Q: What does DFT-PBEsol give for a D022 tantalum trialuminide(100) slab (7.7 Å thick film)?
A: The average nearest-neighbour interatomic distance is 2.693 Å, the slab thickness d between the centres of the outermost atoms is 5.821 Å and the shortest interatomic contact is 2.657 Å.

Q: What does DFT-PBE give for an ilmenite-type zinc metastannate(0001) slab (4.8 Å thick film)?
A: The average nearest-neighbour interatomic distance is 1.950 Å, the slab thickness d between the centres of the outermost atoms is 2.866 Å and the shortest interatomic contact is 1.916 Å.

Q: What does DFT (r2SCAN) give for an osmium disulfide(100) slab (#58) (18.0 Å thick film)?
A: The average nearest-neighbour interatomic distance is 2.279 Å, the slab thickness d between the centres of the outermost atoms is 17.66 Å and the shortest interatomic contact is 2.140 Å.

Q: What does DFT-PBEsol give for the (100) surface of α-cristobalite SiO2 (P41212) (10.1 Å film)?
A: The average nearest-neighbour interatomic distance is 1.581 Å, the slab thickness d between the centres of the outermost atoms is 9.205 Å and the shortest interatomic contact is 1.527 Å.

Task: estimate the DFT-PBE result for a monoclinic GaInO3(100) slab (12.9 Å thick film).
Answer: average nearest-neighbour interatomic distance 1.930 Å, slab thickness d between the centres of the outermost atoms 10.80 Å and shortest interatomic contact 1.843 Å

Task: estimate the DFT-PBEsol result for an IrTiSi2(010) slab (#11) (6.0 Å thick film).
Answer: average nearest-neighbour interatomic distance 2.405 Å, slab thickness d between the centres of the outermost atoms 4.329 Å and shortest interatomic contact 2.259 Å

Q: What does PBE+D3(BJ) give for a 2D sheet of WNbS2Se2 (#8) (2-layer stack)?
A: The average nearest-neighbour interatomic distance is 2.462 Å, the vertical height h between the lowest and highest atoms is 9.368 Å and the mean layer spacing is 6.091 Å.

Task: estimate the DFT-PBEsol result for a Hf4CN(100) slab (#65) (3.8 Å thick film).
Answer: average nearest-neighbour interatomic distance 2.185 Å, slab thickness d between the centres of the outermost atoms 2.788 Å and shortest interatomic contact 2.150 Å

Q: What does DFT-PBE give for a NiCoSi(100) slab (#31) (5.5 Å thick film)?
A: The average nearest-neighbour interatomic distance is 2.300 Å, the slab thickness d between the centres of the outermost atoms is 3.864 Å and the shortest interatomic contact is 2.258 Å.

Q: What does r2SCAN+D3(BJ) give for a sheet of InGaTe2 (P63mc) (2 layers)?
A: The average nearest-neighbour interatomic distance is 2.683 Å, the vertical height h between the lowest and highest atoms is 14.03 Å and the mean layer spacing is 8.767 Å.

Q: What does DFT-PBE give for the (11-20) surface of TlInP2 (R3m) (8.5 Å film)?
A: The average nearest-neighbour interatomic distance is 2.575 Å, the slab thickness d between the centres of the outermost atoms is 7.024 Å and the shortest interatomic contact is 2.546 Å.

Q: What does rev-vdW-DF2 give for a 2D sheet of SnGePI (#31) (2-layer stack)?
A: The average nearest-neighbour interatomic distance is 2.649 Å, the vertical height h between the lowest and highest atoms is 21.68 Å and the mean layer spacing is 12.22 Å.

Task: estimate the DFT-PBE result for an Al2CaGe2(11-20) slab (#164) (8.4 Å thick film).
Answer: average nearest-neighbour interatomic distance 2.631 Å, slab thickness d between the centres of the outermost atoms 6.758 Å and shortest interatomic contact 2.513 Å

Task: estimate the DFT-PBEsol result for the (010) surface of Hf2TiMoC4 (C2/m) (6.3 Å film).
Answer: average nearest-neighbour interatomic distance 2.063 Å, slab thickness d between the centres of the outermost atoms 4.707 Å and shortest interatomic contact 1.981 Å

Q: What does DFT (LDA) give for a thin (100)-oriented layer of WTa (approx. thickness 11 Å, Ti instead of the outermost Ta)?
A: The average nearest-neighbour interatomic distance is 2.674 Å, the vertical height h between the lowest and highest atoms is 9.391 Å and the nearest-neighbour separation between a substitutional atom and the host film is 2.676 Å.

Q: What does DFT-PBE give for the (010) surface of TaNb2N3 (Amm2) (8.9 Å film)?
A: The average nearest-neighbour interatomic distance is 2.159 Å, the slab thickness d between the centres of the outermost atoms is 7.242 Å and the shortest interatomic contact is 2.054 Å.

Task: estimate the DFT-PBE result for a ZnPtCa2(010) slab (#38) (6.3 Å thick film).
Answer: average nearest-neighbour interatomic distance 2.756 Å, slab thickness d between the centres of the outermost atoms 4.851 Å and shortest interatomic contact 2.534 Å

Q: What does DFT-PBE give for a thin (100)-oriented layer of NiLiP (~8 Å thick, indexed on the ordered crystal's axes, outermost Li replaced by Ga)?
A: The average nearest-neighbour interatomic distance is 2.361 Å, the vertical height h between the lowest and highest atoms is 5.894 Å and the nearest-neighbour separation between a substitutional atom and the host film is 2.665 Å.

Q: What does PBE+D3(BJ) give for a 2D sheet of ScSbSe2Te (#160) (2-layer stack)?
A: The average nearest-neighbour interatomic distance is 2.764 Å, the vertical height h between the lowest and highest atoms is 16.40 Å and the mean layer spacing is 9.614 Å.

Q: What does DFT-PBE give for a thin (001)-oriented layer of platinum (approx. thickness 10 Å, Rh instead of the outermost Pt)?
A: The average nearest-neighbour interatomic distance is 2.712 Å, the vertical height h between the lowest and highest atoms is 7.668 Å and the nearest-neighbour separation between a substitutional atom and the host film is 2.689 Å.

Q: What does rev-vdW-DF2 give for a sheet of Na2ReI6 (R-3) (2 layers)?
A: The average nearest-neighbour interatomic distance is 2.840 Å, the vertical height h between the lowest and highest atoms is 9.747 Å and the mean layer spacing is 6.480 Å.

Q: What does PBE+D3(BJ) give for a 2D sheet of BiSbS3 (#160) (1-layer slab)?
A: The average nearest-neighbour interatomic distance is 2.736 Å, the vertical height h between the lowest and highest atoms is 6.577 Å and the a is 3.938 Å.

Task: estimate the DFT-PBE result for a Nb3V2TaN6(10-10) slab (#189) (4.3 Å thick film).
Answer: average nearest-neighbour interatomic distance 2.037 Å, slab thickness d between the centres of the outermost atoms 2.825 Å and shortest interatomic contact 1.963 Å

Q: What does DFT-PBEsol give for a tungsten phosphide(10-10) slab (#186) (5.2 Å thick film)?
A: The average nearest-neighbour interatomic distance is 2.438 Å, the slab thickness d between the centres of the outermost atoms is 4.313 Å and the shortest interatomic contact is 2.409 Å.